r2SCAN meta-GGA run on CaTi₂S₄ in C2/m finished: volume = 20 Å³ per atom